r2SCAN+rVV10 run on one He atom on free-standing monolayer h-BN with a triangular nine-atom hole (six B and three N) whose 9 rim atoms each carry one H, at the transition state for passing through finished: widening of the opening (mean in-plane move of the nearest N atoms away from the guest) = 0.01 Å
r2SCAN+rVV10 run on one Kr atom on free-standing monolayer h-BN with a ten-atom pore (two fused rings) whose 8 edge atoms are each terminated by one H, saddle-point configuration for permeation, upper denotes one of the optimized defect's two different faces finished: widening of the opening (mean in-plane move of the nearest N atoms away from the guest) = 0.08 Å